Calculated properties

compound; symmetry; case; functional; formation energy ΔE_f with the Fermi level at the center of the bandgap [eV]
ordered AgInTe0.5Se1.5; C2; N_Se, Wyckoff site 2b, x = 0, y = 0.76, z = 0.5, growth conditions minimizing the defect formation energy; r2SCAN+rVV10 with HSE06 band edges; 3.24